Computed values

Q: What does SCAN give for Zr$_{3}$Pt (space group Pm$\bar{3}$n) (remark: doubtful: it includes the strain energy of another functional's geometry)?
A: The E$_{form}$ is -0.75 eV atom⁻¹.